A Si dangling bond (backed by three Si, a centre of the Pb family) near the interface of Si4O5N2 on Si(001) (0.9 Å into the Si from interface 1, total charge 0, reaction: Si• + HF → Si-F + H) was studied in HISS (remark: one path at one site in one model; the released atom ends up bonded, not free; an end point may not be fully relaxed; not checked against measurements), where its ΔE_FS vs. DB⁰ + HF(g) equals 0.15 eV and its reaction energy at infinite separation of reactants and products equals 0.74 eV.